Computed values

Formula & Symmetry & System & Method & Remark & Result \\
\hline
Ti$_6$PdSn intermetallic & #143 & - & r²SCAN+SOC & doubtful: the average over energy may be far from the value at the Fermi level itself, and can even change the other way & density of states within about 0.4 eV of the Fermi energy 1.081 states/eV per atom \\
TaNb$_2$W$_5$ intermetallic & #69 & - & WC & - & density of states within about 0.4 eV of the Fermi energy 0.530 states/eV per atom \\
Ir$_4$Mn intermetallic & #12 & at 4 GPa & PBEsol+SOC & - & density of states within about 0.4 eV of the Fermi energy 0.950 states/eV per atom; maximum local spin moment 2.122 μB; largest orbital moment magnitude on any atom 0.091 μB \\
ordered Hf$_{0.625}$Zr$_{0.375}$N & #10 & -0.75% biaxial strain in the (001) plane & PBEsol & - & density of states within about 0.4 eV of the Fermi energy 0.282 states/eV per atom; strain energy E$_s$ 2.108 meV per atom; mean biaxial stress (tension positive) -3.750 GPa \\
copper chromium vanadium sulfide (Cu$_2$Cr$_3$VS$_8$) & #166 & - & HSE12 & - & density of states within about 0.4 eV of the Fermi energy 0.204 states/eV per atom; spin polarization ratio near the Fermi energy 51.46 %; maximum local spin moment 2.986 μB \\
Mn$_5$Pt$_4$Au intermetallic & #123 & spins ferromagnetic & HSE06 & - & density of states within about 0.4 eV of the Fermi energy 0.257 states/eV per atom; spin polarization ratio near the Fermi energy -13.38 %; maximum local spin moment 4.401 μB \\
In$_5$BN$_5$As & #8 & - & r²SCAN & - & density of states within about 0.4 eV of the Fermi energy 0.078 states/eV per atom \\
Ag$_2$Sb$_2$MnSe$_6$ & #15 & - & r²SCAN & - & density of states within about 0.4 eV of the Fermi energy 0.380 states/eV per atom; spin polarization ratio near the Fermi energy 35.67 %; maximum local spin moment 4.141 μB; energy relative to the C2/m ordering 5.907 meV per atom \\
mercury vanadium sulfide (HgVS$_2$) & #26 & spins alternating (100) planes & HSE06+D3(BJ) & - & density of states within about 0.4 eV of the Fermi energy 0.171 states/eV per atom; maximum local spin moment 1.355 μB \\
ZrTaSn2S8 & P2/m & - & MS-B86bl & - & density of states within about 0.4 eV of the Fermi energy 0.199 states/eV per atom \\
Fe4PdPtB4 & P4/m & spins ferromagnetic & HSE06 & - & density of states within about 0.4 eV of the Fermi energy 0.299 states/eV per atom; spin polarization ratio near the Fermi energy -41.27 %; maximum local spin moment 2.861 μB \\
Sn$_2$CrTe$_2$F$_2$ & #115 & +3% biaxial strain in the (001) plane & PBEsol & not the ground state & density of states within about 0.4 eV of the Fermi energy 0.582 states/eV per atom; maximum local spin moment 3.380 μB; strain energy E$_s$ 6.936 meV per atom; mean biaxial stress (tension positive) 1.456 GPa \\
Mo15Ru & Pm-3m & - & r²SCAN & - & density of states within about 0.4 eV of the Fermi energy 0.758 states/eV per atom \\
pentaniobium trisilicide (Nb$_5$Si$_3$) & #140 & -3.6% biaxial strain in the (110) plane & HSE06 & - & density of states within about 0.4 eV of the Fermi energy 0.321 states/eV per atom \\
TaMnRh2 & P4/mmm & - & LDA & - & density of states within about 0.4 eV of the Fermi energy 0.942 states/eV per atom; spin polarization ratio near the Fermi energy 21.75 %; maximum local spin moment 3.270 μB \\
ordered Ti$_{1.5}$Zr$_{0.5}$BiP & #156 & P3m1 order with 27% unlike pairs & PBEsol & - & density of states within about 0.4 eV of the Fermi energy 0.515 states/eV per atom \\
rock-salt zirconium mononitride & #225 & - & HSE06 & - & density of states within about 0.4 eV of the Fermi energy 0.262 states/eV per atom \\
C$_{10}$H$_8$Cl$_2$AuI$_2$N$_2$ & #2 & - & rVV10 & doubtful: a missing or small moment may come from starting with too little spin, or none & density of states within about 0.4 eV of the Fermi energy 0.110 states/eV per atom \\
Ti2Pt3S3Se7 & P3m1 & +1.8% shear strain between [11-20] and [1-100] & rev-vdW-DF2 & - & density of states within about 0.4 eV of the Fermi energy 0.321 states/eV per atom; strain energy E$_s$ 1.021 meV per atom; shear component of the stress tensor 0.874 GPa \\
Ti$_8$Fe$_6$IrPt intermetallic & #139 & -3% biaxial strain in the (110) plane & v2-sregTM & - & density of states within about 0.4 eV of the Fermi energy 0.829 states/eV per atom \\
gold tin bismuth antimonide (Au$_6$Sn$_2$Bi$_3$Sb) & #38 & +1.6% uniaxial strain along [001] & vdW-DF2 & - & density of states within about 0.4 eV of the Fermi energy 0.420 states/eV per atom \\
W$_2$Ru$_2$Cu$_3$Ni intermetallic & #47 & - & r²SCAN & - & density of states within about 0.4 eV of the Fermi energy 0.716 states/eV per atom; energy relative to the Fmmm ordering -2.303 meV per atom \\
tungsten hafnium tantalum carbide (W$_3$Hf$_2$Ta$_3$C$_8$) & #10 & on the lattice of Cr3Hf2Ta3C8 & PBEsol & - & density of states within about 0.4 eV of the Fermi energy 0.286 states/eV per atom \\
MnFe$_3$Ni$_{12}$ intermetallic & #123 & -0.5% uniaxial strain along [110] & r²SCAN & - & density of states within about 0.4 eV of the Fermi energy 0.547 states/eV per atom; spin polarization ratio near the Fermi energy -47.11 %; maximum local spin moment 3.653 μB; strain energy E$_s$ 0.258 meV per atom; uniaxial stress (tension positive) -1.494 GPa \\